First-principles data

compound  space group  case  method  defect formation energy with EF halfway between the VBM and CBM [eV]
chalcostibite CuSbS2  Pnma  interstitial Cu, in the growth that favours it most  r²SCAN+rVV10 with HSE06 band edges  1.11
LiTa₃O₈  C2/c  Oᵢ center, in the growth environment that most promotes this defect  r²SCAN with HSE06 band edges  2.85
orthorhombic Sc₂W₃O₁₂  -  vanadium replacing Sc, in the growth environment that most promotes this defect  r²SCAN with HSE06 band edges  0.45
BaGe₂As₂  P4₂mc  Se_As center, in the growth environment that most promotes this defect  r²SCAN+rVV10 with HSE06 band edges  1.35